| Compound | System | Method | Remark | TS energy relative to separated reactants [eV] | ΔE‡ (from the adsorbed state) [eV] | Final-state energy with products adsorbed, relative to reactants at infinite separation [eV] | ΔE_rxn (separated reactants → separated products) [eV] |
|---|---|---|---|---|---|---|---|
| amorphous SiO2 with 4.1 OH per nm² | reaction O-[C3H9Si]* + TiI4 → O-TiI3* + [C3H9Si]I at a full inhibitor layer of (dimethylamino)trimethylsilane (bound by SiMe3(NMe2) + H* → SiC3H9* + C2H7N; 2.8 per nm²), less one molecule per cell,, 1.45 nm² cell | r²SCAN+rVV10 | not checked against measurements; one patch of a glass that a learned potential made; the slab has a lower form | 1.64 | 2.20 | -0.05 | -0.03 |